Simulation summary

Q: What does r2SCAN+rVV10 on rev-vdW-DF2 geometries give for an ordered monolayer of the sulfonic acid C4H10O3S (R-SO3H → RSO3* + H*, R = butyl, H* on a surface anion) on HfO2(-111) (monoclinic, clean surface) (Γ = 4.58 molecules nm⁻², 2/cell) (remark: this kind of calculation missed its lab check; such changes were mostly too negative)?
A: The vacuum level shift ΔE_vac on coating, excluding band bending is -1.06 eV.

Task: estimate the BEEF-vdW on rev-vdW-DF2 geometries result for an ordered monolayer of the amine C4H11N (R-NH2 → RNH2*, R = butyl) on clean W(110) (Γ = 3.54 molecules nm⁻², 1/cell) (remark: this kind of calculation missed its lab check; such changes were mostly too negative).
Answer: coating-induced work function change -2.53 eV